Simulation summary

Task: estimate the DFT-r2SCAN result for Ca₄P₆O₁₉ (space group P1̄).
Answer: net magnetization 0.00 μ_B/atom

Task: estimate the DFT-r2SCAN result for Ca₃AlSb₃ (space group Pnma).
Answer: net magnetization 0.00 μ_B/atom

Q: What does r2SCAN+rVV10 give for Rb₃In₂Sb₃ (space group Cmcm)?
A: The net magnetization is 0.00 μ_B/atom.

Q: What does DFT-r2SCAN give for Co₂VSe₃ (space group P6₃/mmc) (remark: the magnetic order is undecided)?
A: The net magnetization is 0.00 μ_B/atom.

Q: What does r2SCAN+rVV10 give for Ba₂Pd(AsO₄)₂ (space group C2/m)?
A: The net magnetization is 0.00 μ_B/atom.

Q: What does r2SCAN+U give for Fe₅Cr(PO₄)₆ (space group C2/m)?
A: The net magnetization is 0.06 μ_B/atom.

Q: What does DFT-r2SCAN give for LiCo₂Ni₅ (space group Fmm2)?
A: The net magnetization is 0.88 μ_B/atom.

Q: What does DFT-r2SCAN give for YAlO3 (space group Pnma)?
A: The net magnetization is 0.00 μ_B/atom.

Q: What does DFT-r2SCAN give for K2NaH2IO6·4H2O (space group P-1)?
A: The net magnetization is 0.00 μ_B/atom.

Task: estimate the DFT-r2SCAN result for SrAuIn₃ (space group I4mm).
Answer: net magnetization 0.00 μ_B/atom

Q: What does DFT-r2SCAN give for CdIn₂SnAs₄ (space group I4̄2m)?
A: The net magnetization is 0.00 μ_B/atom.

Task: estimate the DFT-r2SCAN result for NaSb₃O₄I₂ (space group Amm2).
Answer: net magnetization 0.00 μ_B/atom

Task: estimate the r2SCAN+U result for Ca₃LaCr₂Ti₂O₁₂ (space group P1).
Answer: net magnetization 0.00 μ_B/atom

Q: What does DFT-r2SCAN give for Mn₅Co₆Ga (space group P3̄m1)?
A: The net magnetization is 0.00 μ_B/atom.

Q: What does r2SCANh give for MnTe (space group F-43m)?
A: The net magnetization is 0.00 μ_B/atom.

Q: What does r2SCAN+U give for orthorhombic holmium aluminate (remark: 4f moments left out)?
A: The net magnetization is 0.00 μ_B/atom.